Calculated properties

DFT-r2SCAN gives Pt₅Pd₂Mg (#139) a mean Bader basin volume (Mg) of 4.8 Å³, a mean Bader basin volume (Pd) of 14.2 Å³ and a mean Bader basin volume (Pt) of 17.5 Å³.
DFT-r2SCAN gives IrFeHfSc (#216) a mean Bader basin volume (Sc) of 9.8 Å³, a mean Bader basin volume (Hf) of 13.4 Å³, a mean Bader basin volume (Fe) of 16.3 Å³ and a mean Bader basin volume (Ir) of 25.6 Å³.
DFT-r2SCAN gives SnCa₆O₈ (#225) a mean Bader basin volume (Ca) of 11.9 Å³, a mean Bader basin volume (Sn) of 10.1 Å³ and a mean Bader basin volume (O) of 16.6 Å³.
DFT-r2SCAN gives Gd₂FrF₇ (#65) a mean Bader basin volume (Fr) of 40.1 Å³, a mean Bader basin volume (Gd) of 14.2 Å³ and a mean Bader basin volume (F) of 16.7 Å³.
DFT-r2SCAN gives Al₄Ta (#87) a mean Bader basin volume (Ta) of 23.5 Å³ and a mean Bader basin volume (Al) of 14.1 Å³.
DFT-r2SCAN gives Ag₂LaCa (#123) a mean Bader basin volume (Ca) of 15.3 Å³, a mean Bader basin volume (La) of 24.8 Å³ and a mean Bader basin volume (Ag) of 32.6 Å³.
DFT-r2SCAN predicts that Fe₄Sc₃P₄ (#71) has a mean Bader basin volume (Sc) of 10.1 Å³, a mean Bader basin volume (Fe) of 11.8 Å³ and a mean Bader basin volume (P) of 19.0 Å³.
DFT-r2SCAN gives Li6BeZrF12 (I41/amd) a mean Bader basin volume (Li) of 3.0 Å³, a mean Bader basin volume (Be) of 1.3 Å³, a mean Bader basin volume (Zr) of 9.3 Å³ and a mean Bader basin volume (F) of 14.0 Å³.
DFT-r2SCAN gives Gd2MoO6 (I41/acd) a mean Bader basin volume (Gd) of 14.4 Å³, a mean Bader basin volume (Mo) of 9.6 Å³ and a mean Bader basin volume (O) of 13.6 Å³.
DFT-r2SCAN predicts that SnAuMg₂Sr (#107) has a mean Bader basin volume (Sr) of 21.2 Å³, a mean Bader basin volume (Mg) of 8.1 Å³, a mean Bader basin volume (Au) of 44.3 Å³ and a mean Bader basin volume (Sn) of 46.9 Å³.
r2SCAN+rVV10 predicts that Bi₄In₃Ba₂ (#64) has a mean Bader basin volume (Ba) of 29.8 Å³, a mean Bader basin volume (In) of 27.3 Å³ and a mean Bader basin volume (Bi) of 39.6 Å³.
r2SCAN+rVV10 predicts that V2CSe2 (R-3m) has a mean Bader basin volume (V) of 8.3 Å³, a mean Bader basin volume (C) of 11.4 Å³ and a mean Bader basin volume (Se) of 23.8 Å³.
DFT-r2SCAN gives Ag₅IrY₆ (#65) a mean Bader basin volume (Y) of 16.5 Å³, a mean Bader basin volume (Ir) of 33.3 Å³ and a mean Bader basin volume (Ag) of 28.9 Å³.
r2SCAN+rVV10 predicts that CdCsAsBr₆ (#149) has a mean Bader basin volume (Cs) of 39.5 Å³, a mean Bader basin volume (Cd) of 16.9 Å³, a mean Bader basin volume (As) of 15.9 Å³ and a mean Bader basin volume (Br) of 38.4 Å³.
DFT-r2SCAN predicts that PdCa₂Si (#38) has a mean Bader basin volume (Ca) of 15.8 Å³, a mean Bader basin volume (Pd) of 35.0 Å³ and a mean Bader basin volume (Si) of 32.6 Å³.
DFT-r2SCAN predicts that Ga₂NiYb (#63) has a mean Bader basin volume (Yb) of 16.1 Å³, a mean Bader basin volume (Ni) of 15.8 Å³ and a mean Bader basin volume (Ga) of 18.4 Å³.